| formula | symmetry | case | theory | remark | result | expt. |
|---|---|---|---|---|---|---|
| TiHfNbC3 | P3m1 | - | DFT (PBE) | - | density of states within about 0.4 eV of the Fermi energy 0.259 states/eV per atom | - |
| InTe | Fm-3m | (001) surface, 6.3 Å film | DFT-LDA | doubtful: it includes the strain energy of another functional's geometry | surface energy γ 0.28 J/m^2 | - |
| CoPd | R-3m | point defect Vac_Co[0], Co-rich case, periodic cell with 32 atoms | DFT (PBEsol) | - | energy of formation 1.32 eV | - |
| CsTiF3 | Pm-3m | point defect Vac_Ti[0], 40-atom simulation cell | vdW-DF-cx | - | total spin moment per cell 12 Bohr magnetons; highest spin magnetic moment among all atomic sites 1.688 Bohr magnetons | - |
| B2SbAs | P-4m2 | point defect Vac_As[0], 32-atom simulation cell | PBE+D3 | doubtful | total spin moment per cell 1 Bohr magnetons | - |
| ordered GaSe0.5S0.5 | R3m | point defect Cd_Ga (next to 1 Ga and 3 S), 12.5% Cd-doped | DFT-LDA | doubtful | total spin moment per cell 0.000 Bohr magnetons; highest spin magnetic moment among all atomic sites 0.000 Bohr magnetons | - |
| HfZrN2I2 | R3m | - | PBE+D3(BJ) | without LO-TO splitting | highest-frequency Γ mode without LO–TO splitting 596 cm⁻¹ | - |
| InAuPdSn | P3m1 | (11-20) slab, 6.3 Å thick film | r2SCAN meta-GGA | - | density of states within about 0.2 eV of the Fermi energy 0.485 states/eV per atom | - |
| WPb2 | P6222 | (0001) slab, 12.7 Å thick film | optB86b-vdW | - | work function 4.31 eV | - |
| PtCuAl4 | I422 | (100) slab, 12.1 Å thick film | revPBE | - | density of states within about 0.2 eV of the Fermi energy 0.392 states/eV per atom | - |
| ordered Ge0.5Si0.5O2 | Cmmm | (010) slab, 6.1 Å thick film | WC | - | conduction band minimum below the vacuum level 5.33 eV | - |
| CaF2 | Pmc21 | (010) slab, 8.3 Å thick film | DFT (PBEsol) | - | surface energy γ 0.75 J/m^2 | CaF2 (fluorite, Fm-3m): surface energy 0.45 J/m² (controlled cleavage) |